At the r²SCAN level, a Se_O center (site 1 of 3) in calcium metavanadate [C2/m, No. 12] (1 in 36) shows a lattice parameter a of 10.46 Å, a unit cell dimension b of 3.626 Å, a c-axis length of 7.177 Å, an average distance from the dopant site to its nearest neighbor of 2.189 Å and a per-atom volume change ΔV/V_0 of 3.623 %. According to rev-vdW-DF2, IrRhZnGa [F-43m] has a density of states within about 0.2 eV of the Fermi energy of 0.248 states/eV per atom and an avg. Fermi velocity v_F of 9.018 10⁵ m/s. At the HSE06 level, I substituting for Br in LiBr [F-43m] (1 in 27) shows a theoretical maximum gap around the Fermi energy of 5.770 eV and a theoretical E_LUMO − E_HOMO of 5.770 eV. Experimentally, undoped LiBr (rock salt, Fm-3m) has a band gap of 7.6 eV (mostly low-temperature values). According to HSE06, Au8CdCu5Zn2 [Cm, No. 8] (close pair) (remark: doubtful: it includes the strain energy of another functional's geometry) has a pair interaction energy (negative = attractive) of -0.206 eV. At the r²SCAN level, a V_Mg^0 center (site 1 of 5) in Mg12In3Bi [P4/mmm, No. 123] (32-atom cell) shows an average displacement of first-nearest-neighbor atoms away from the defect site of -0.046 Å and a largest atomic shift in the host crystal of 0.075 Å. According to r²SCAN, Ta4VCrFe2 [P4/mmm, No. 123] has an atomic volume of 14.7 Å3/atom. At the GGA-PBEsol level, a (001) slab of Na2TiO3 (about 8 Å thick) shows a theoretical bandgap energy of 3.50 eV. At the EV93 level, Ti4CdCu [Pmmn] shows a density of states within about 0.4 eV of the Fermi energy of 0.811 states/eV per atom. According to HSE06, the (1 0 0) ordered InP0.2As0.4Sb0.4 surface [Imm2, No. 44] (4.4 Å film) has a theoretical minimum direct band gap of 2.092 eV. According to MACE-MPA-0 (machine-learned potential), HfTiMoCu [P4mm, No. 99] has a bulk modulus K of 127 GPa. At the GGA-PBEsol level, an Ag_Nb center in monoclinic indium orthoniobate (1 in 4) shows a ΔE_sub of 11.75 eV. According to GGA-PBEsol, a V_La^0 center in La2Pd3Zn6 [P31m, No. 157] (33-atom cell) has a density of states within about 0.4 eV of the Fermi energy of 0.476 states/eV per atom. According to r²SCAN+rVV10, the (10-11) surface of Zr2N2Se [P63/mmc] (12.2 Å film) has an electron affinity of 4.40 eV. According to r²SCAN, the (10-11) Mg6PtAg2 surface [P-3m1, No. 164] (3.7 Å film) has an E_surf of 0.95 J m⁻². According to HSE06+D3, ZrTeSe4 [C2/m, No. 12] has a theoretical bandgap energy of 1.04 eV. At the HSE06 level, a Ga_Zn center (12-fold site) in TiZn2 Laves phase (1 in 24) (remark: doubtful) shows a total magnetic moment per cell of 17.95 Bohr magnetons. According to OFR2, the (1 0 0) CoAl3 surface [P42/mnm, No. 136] (12.4 Å film) (remark: doubtful: it includes the strain energy of another functional's geometry) has an E_surf of 2.02 J m⁻². According to r²SCAN, the (1 0 0) Co2Ni3Cu2 surface [I4mm, No. 107] (6.1 Å film) has a WF of 4.40 eV. At the GGA-PBEsol level, Fe2PtNi [R-3m, No. 166] (remark: without LO-TO splitting) shows a highest Γ-point phonon frequency of 267 cm^-1. According to PET-OMAD-S (machine-learned potential), a V_Nb^0 center (site 2 of 2) in Nb2WSe2Te4 [P3m1, No. 156] (36-atom cell, from the pure elements) (remark: doubtful: it includes the strain energy of another functional's geometry) has a formation energy of 2.71 eV. At the r²SCAN+SOC level, the (11-20) YSc2Pd4Zn surface [R-3m, No. 166] (4.6 Å film) shows a density of states within about 0.2 eV of the Fermi energy of 0.622 states/eV per atom. According to r²SCAN+rVV10, orthorhombic SrNbO3 has a density of states within about 0.4 eV of the Fermi energy of 0.273 states/eV per atom. At the HSE06 level, a Ta_Nb^0 center in ordered Ta1.5Nb0.5CN [P-6m2, No. 187] (32-atom cell, from the pure elements) (remark: doubtful: it includes the strain energy of another functional's geometry) shows a formation energy of -0.08 eV. According to GGA-PBEsol, a Re_U center in USbTe [P4/nmm, No. 129] (1 in 8) has a density of states within about 0.4 eV of the Fermi energy of 1.920 states/eV per atom, a spin polarization near the Fermi level of 80.78 %, a total magnetic moment per cell of 15.44 Bohr magnetons and a largest single-site spin moment (m_max) of 2.212 Bohr magnetons. According to LDA, a V_Ga^0 center (next to 7 Ga, 2 Ni and 2 Sc) in Sc2CoNiGa10 [P4/mmm, No. 123] (28-atom cell, from the pure elements) (remark: doubtful: it includes the strain energy of another functional's geometry) has a formation energy of 1.24 eV. At the LAK level, a Cu_Co center (6-fold site) in CaCu5-type YCo5 (10% Cu) shows a density of states within about 0.4 eV of the Fermi energy of 0.827 states/eV per atom, a spin polarization near the Fermi level of -63.72 %, a total magnetic moment per cell of 13.97 Bohr magnetons and a largest single-site spin moment (m_max) of 1.828 Bohr magnetons. According to TM, the (1 0 0) LaIr2SnSb surface [P4/nmm, No. 129] (4.4 Å film) has a WF of 3.76 eV. According to HSE03, the (1 1 0) VHfTaC3 surface [I4mm, No. 107] (6.6 Å film) has a theoretical bandgap energy of 0.00 eV. At the GGA-PBEsol level, a 2D form of BaPb2C2O6F2 [R-3m, No. 166] (3 layers) shows an ionization potential of 5.21 eV. According to optPBE-vdW, the (1 0 0) silver antimony disulfide surface [Pnma, No. 62] (15.4 Å film) has an electron affinity of 4.83 eV. At the HSE06 level, the (0 1 0) Zr2TiC2 surface [C2/m, No. 12] (4.7 Å film) shows a theoretical bandgap energy of 0.00 eV. According to GGA-PBEsol, a neutral O vacancy in Lu5Ge3O [P63/mcm] (36-atom cell) has a density of states within about 0.4 eV of the Fermi energy of 0.377 states/eV per atom.